Calculated properties

r²SCAN predicts that the 119Sn nuclear gamma resonance (NGR) spectrum of SnTiBa2O6 (Fm-3m, cubic) has an isomer shift against CaSnO3 or SnO2 (Sn) of 0.09 mm/s and a quadrupole splitting (Sn) of 0.00 mm/s.

r²SCAN predicts that the 119Sn nuclear gamma resonance (NGR) spectrum of Sn2AgMgBa (I-4m2, tetragonal) has an isomer shift against CaSnO3 or SnO2 (Sn) of 1.94 mm/s, a quadrupole splitting (Sn) of 1.05 mm/s, a field gradient Vzz (Sn) of -11.2 ×10²¹ V/m² and a field gradient's asymmetry (Sn) of 0.90.

r²SCAN gives the 119Sn nuclear gamma resonance (NGR) spectrum of SnPtBa2 (P2_1/m, monoclinic) an isomer shift against CaSnO3 or SnO2 (Sn) of 1.83 mm/s, a quadrupole splitting (Sn) of -0.43 mm/s, a field gradient Vzz (Sn) of 4.79 ×10²¹ V/m² and a field gradient's asymmetry (Sn) of 0.76.

r²SCAN predicts that the 119Sn Mössbauer spectrum of Na2Sn(CO3)(SO4) (P21/m) has an isomer shift against CaSnO3 or SnO2 (Sn) of 3.76 mm/s, a quadrupole splitting (Sn) of 1.89 mm/s, a field gradient Vzz (Sn) of -22.5 ×10²¹ V/m² and a field gradient's asymmetry (Sn) of 0.25.